DFT results

## NdLiO₂ (space group P2₁/c, no. 14), temperature: 300, carriers: electrons, doping: 19
r2SCAN results
mobility of electrons at 300 K by AMSET along the second-best axis: 18 cm²/(V s)
share of polar phonons in the pure crystal's scattering of electrons at 300 K: 98 %
rate at which polar phonons scatter electrons in the pure crystal at 300 K: 65.0 per ps
mobility with 10¹⁹ electrons per cm³ at 300 K by AMSET: 19 cm²/(V s)
conductivity with 10¹⁹ electrons per cm³ at 300 K by AMSET: 30 S/cm
peak power factor with electrons at 300 K by AMSET along the best axis: 15.2 μW/(cm K²)